Calculated properties

GaAl$_{2}$As$_{3}$(100) surface in I$\bar{4}$m2, #119 (8.0 Å thick layer) was studied in DFT-PBE, where its electron affinity equals 4.09 eV.
Within DFT-PBE, the (010) surface of ZrGeO4 in Cmmm (10.0 Å film) is found to have an electron affinity of 6.44 eV.
ordered ZnS$_{0.4}$Se$_{0.4}$Te$_{0.2}$(100) surface in Imm2, #44 (4.0 Å thick layer) was studied in r2SCAN+D3(BJ), where its electron affinity equals 3.07 eV.
An atomically thin sheet of 3R-molybdenum(IV) sulfide in R3m, #160 (2 layers thick) was studied in HSE06@PBE (remark: doubtful), where its electron affinity equals 3.89 eV. Experiment gives MoS2 (P63/mmc) an electron affinity of 4 eV.